Calculated properties

Q: What does r2SCAN+rVV10 give for the 4-cation-layer rutile (P42/mnm) SnO2(110) slab in vacuum (2×1 cell, 3 O replaced by 2 N, done 1 times on each face per 43 Å²) (remark: not checked against measurements)?
A: The effective coordination number in cation layer 1 (counted from the surface, mean of both faces) is 4.9 and the effective coordination number in cation layer 2 (counted from the surface, mean of both faces) is 6.0.

Task: estimate the r2SCAN+rVV10 result for a freestanding (001)-oriented monoclinic ZrO2 (P21/c) thin film with a thickness of 6 cation layers (H2O coverage of 3 per 27 Å² on each side) (remark: not checked against measurements).
Answer: effective coordination number in cation layer 1 (counted from the surface, mean of both faces) 7.1, effective coordination number in cation layer 2 (counted from the surface, mean of both faces) 6.7 and effective coordination number in cation layer 3 (counted from the surface, mean of both faces) 6.8

Task: estimate the r2SCAN+rVV10 result for a free-standing brookite TiO2(111) slab with 4 cation layers (H2O adsorbed on both surfaces at 4 per 74 Å² each, indexed to lattice parameters 9.2, 5.4 and 5.1 Å) (remark: not checked against measurements).
Answer: effective coordination number in cation layer 1 (counted from the surface, mean of both faces) 5.5 and effective coordination number in cation layer 2 (counted from the surface, mean of both faces) 5.7

Q: What does r2SCAN+rVV10 give for a free-standing fluorite-type CeO2 (Fm-3m) nanosheet with (111) faces and 6 cation layers (1×2 in-plane supercell, unpassivated) (remark: not checked against measurements)?
A: The effective coordination number in cation layer 1 (counted from the surface, mean of both faces) is 7.0, the effective coordination number in cation layer 2 (counted from the surface, mean of both faces) is 8.0 and the effective coordination number in cation layer 3 (counted from the surface, mean of both faces) is 8.0.